First-principles data

LDA predicts that MoNi (space group Pmma) has a volume of 12.4 Å³/atom.

LAK gives TiFeNiAl (space group F-43m) (under biaxial strain of +4.5% in the (001) plane, other dimensions fixed) (remark: doubtful) a net moment of 0.27 μB/atom.